Computed values

Crystal  System  Theory  Remark  Result
amorphous InGaZnO<sub>4</sub> with a low mass density of 5.24 g cm⁻³  O atom (neighbours Zn at 1.92 Å (which has 4 O), Zn at 1.97 Å (4 O), Zn at 2.13 Å (4 O), In at 2.17 Å (6 O)), defect-free, quenched sample 5, 1 eV broadening, energy scale calibrated to ZnO's measured peak  r2SCAN with a full core hole  not checked against measurements; a learned potential made the glass  peak cross-section of the O K-edge absorption (1st of 2 peaks) 1.19 Mb; peak cross-section of the O K-edge absorption (2nd of 2 peaks) 0.50 Mb
amorphous In-Ga oxide (In:Ga = 1:2)  O atom (neighbours Ga at 1.79 Å (which has 4 O), In at 2.02 Å (5 O), In at 2.12 Å (6 O)), defect-free, quenched sample 3, 1 eV broadening, energy scale calibrated to ZnO's measured peak  LAK with a full core hole on r2SCAN geometries  not checked against measurements; a learned potential made the glass  peak cross-section of the O K-edge absorption (1st of 3 peaks) 0.95 Mb; peak cross-section of the O K-edge absorption (2nd of 3 peaks) 0.68 Mb; peak cross-section of the O K-edge absorption (3rd of 3 peaks) 0.88 Mb
amorphous In-Zn oxide (In:Zn = 2:1)  mean spectrum of 8 random O atoms, defect-free, quenched sample 3, 1 eV broadening, energy scale calibrated to ZnO's measured peak  LAK with a full core hole on r2SCAN geometries  not checked against measurements; a learned potential made the glass  peak cross-section of the O K-edge absorption (the only peak) 0.94 Mb
non-crystalline In-Zn oxide of metal composition In:Zn = 1:2  O atom (neighbours Zn at 1.97 Å (which has 4 O), Zn at 1.99 Å (4 O), Zn at 2.09 Å (4 O), In at 2.16 Å (5 O)), defect-free, quenched sample 4, 1 eV broadening, energy scale calibrated to ZnO's measured peak  LAK with a full core hole on r2SCAN geometries  not checked against measurements; a learned potential made the glass  peak cross-section of the O K-edge absorption (1st of 2 peaks) 0.86 Mb; peak cross-section of the O K-edge absorption (2nd of 2 peaks) 0.85 Mb